First-principles data

rev-vdW-DF2 run on atomic H adsorbed on Ru(10-15) precovered with 0.6 cymene per nm², 1.69 nm² cell, cymene: p-cymene (remark: the search may have missed a lower arrangement of the layer) finished: q_Bader(ads) = -0.29 e, change in work function due to adsorption = 0.08 eV, harmonic ν_max of the adsorbate = 1300 cm-1
rev-vdW-DF2 run on Ir(CH2CHCHCH2)Cp adsorbed on Ir(111) precovered with 5.6 NH per nm², supercell area of 1.61 nm² (remark: the layer has a lower arrangement that the search missed; the search may have missed a lower arrangement of the layer) finished: q_Bader(ads) = 0.03 e, change in work function due to adsorption = -0.25 eV, harmonic ν_max of the adsorbate = 3153 cm-1